First-principles data

Within a learned potential, on a structure that the potential relaxed and DFT didn't, Pd5AlBi2 (space group I4/mmm) is found to have a volume by a learned potential, on a structure that it relaxed and DFT didn't of 18.99 Å³ per atom, a formation energy by a learned potential, on a structure that it relaxed and DFT didn't of -0.435 eV per atom and an energy above rivals by a learned potential, on a structure that it relaxed and DFT didn't of 79 meV per atom. Within HSE06 with spin-orbit coupling, Ge₃SiTe₄ (space group #31) is found to have an excess of the least direct gap over the band gap by HSE06 with spin-orbit coupling of 0.08 eV and a narrowing of HSE06's band gap by spin-orbit coupling of 0.12 eV. BiNb₂S₄ (space group #12) was studied in r²SCAN+rVV10, where its volume equals 21.9 Å³/atom. Cr₂Ti₂V₂O₉ (space group #165) was studied in HSE06, where its calculated least direct gap equals 1.45 eV, its density equals 4.94 g/cm³ and its energy above competing phases equals 35 meV/atom. Zn₆SbBrO₁₂ (space group #148) was studied in HSE06, where its calculated band gap equals 2.03 eV. The (100) face of CuBS₂ (space group #36) was studied in r²SCAN+rVV10, where its ionization potential equals 5.21 eV. Sr16Ti15PoO48 (space group P-1) was studied in HSE06 (remark: with spin-orbit coupling), where its energy above competing phases equals 23 meV/atom. Within r²SCAN, the (011) surface of Cd2TaNbO7 (space group Imma) is found to have a surface energy of 1.27 J/m2. Within the study of doping limits (r²SCAN, against HSE06's band edges), TiGeSi₁₀N₁₆ (space group #6) is found to have a n-type doping limit below the conduction-band bottom of -0.43 eV. Ba₂₄BeHf₅O₃₆ (space group #2) was studied in r²SCAN0, where its formation energy equals -3.00 eV/atom. Within r²SCAN, Hf₃Cu₂Sn (space group #129) is found to have a density of 11.23 g/cm³, an energy above competing phases of 186 meV/atom, a cohesive energy of 5.14 eV/atom and a states at Fermi level of 0.52 per eV per atom. Within r²SCAN+rVV10, the (101) face of RbLaSi₂Te₂O₁₂ (space group #5) is found to have a semilocal electron affinity of 4.28 eV and a semilocal ionisation energy of 7.57 eV. The (001) face of LiNb₃O₈ (lithium triniobate) (space group #14) was studied in r²SCAN, where its adsorption energy of H2O on a metal or metalloid ion equals -1.36 eV, its adsorption energy of CO on a metal or metalloid ion equals -0.38 eV and its adsorption energy of CO on a metal or metalloid ion less that of H2O equals 0.98 eV. LiNbSeS (space group P63mc) was studied in r²SCAN+rVV10, where its shear modulus equals 54 GPa and its Young's modulus equals 132 GPa. LiTl₂In₃F₁₂ (space group #5) was studied in r²SCAN+rVV10, where its calculated least direct gap equals 4.87 eV. Within HSE06, Cu₂BeGeSe₄ (space group #82) is found to have a calculated least direct gap of 1.49 eV.